Calculated properties

| Formula | Case | Theory | Remark | Energy of mixing from Al2TeSe and Al2TeS as such sheets [meV/atom] |
|---|---|---|---|---|
| Al8Te4SeS3 | sheet | DFT (LDA) | doubtful: it includes the strain energy of another functional's geometry | -0.522 |